Si-I, Al<sub>Si</sub>-Ni<sub>i</sub> pair, charge 0, spin 1/2, about Cs symmetry, nucleus: Si with 4 Si at 2.34 to 2.36 Å, 4.51 Å from the atom with the most spin, mean of 2 alike | r²SCAN on HSE06 geometries (remark: the isotropic part lacks core polarization) | isotropic ²⁹Si hyperfine coupling a -14.6 MHz | axial ²⁹Si hyperfine coupling b (A∥ = a + 2b) -3.39 MHz
amorphous In-Ga-Sn-Zn oxide (In:Ga:Sn:Zn = 2:1:1:2) | DD-RSH-CAM (Thomas-Fermi range) (remark: a learned potential made the glass; not checked against measurements; this method's gaps are too wide, to judge by measurements on In-Ga-Zn oxides; larger cells give narrower gaps) | calculated gap with tail states 3.85 eV
In-Ga-O in the amorphous phase (In:Ga at. ratio 1:5), Ga atom (bonded to 4 O; 2.63 Å from the defect) at an O vacancy holding two H (charge +2; as one H on metal and a hydroxyl; the missing O was bonded to 3 Ga; nearest metals Ga at 2.0 Å, Ga at 2.2 Å, Ga at 2.6 Å, Ga at 3.2 Å and Ga at 3.4 Å) | LAK on r²SCAN geometries (remark: such values missed their lab check; a learned potential made the glass) | quadrupole coupling C_Q of ⁷¹Ga 14.4 MHz
polycrystalline RuAl (CsCl structure) interconnect line with a 1 nm insulating liner, trench twice as deep as wide, 295 K, diffuse walls, grain length three times the conductor's width | r²SCAN + a Boltzmann-Landauer line model (remark: not checked against measurements; some of the line model's inputs missed their lab checks; the grain boundaries' resistance may not be converged; a grain boundary is taken without spin, though a magnetic state lies lower; another form of a grain boundary would change it) | resistance per length (12 nm wide trench) 678 Ω/μm